Computed values

According to ωB97X-D3(BJ), the activated complex in the gas-phase protolytic reaction between RuHF$_4$ and H$_2$ that yields RuH$_2$F$_3$ and HF (quartet path, step 1 of 2) has a scissile Ru–F bond distance of 2.05 Å, a ruthenium-fluorine bond order from Mayer analysis for the bond that the reaction breaks of 0.38, an interatomic distance for the H–H bond that undergoes cleavage of 0.99 Å, a Mayer BO for the H-H bond that undergoes cleavage of 0.49, a distance between the Ru and H atoms that become bonded in the reaction of 3.63 Å and a bond order (Mayer) of the Ru–H bond formed on going from reactants to products of 0.13.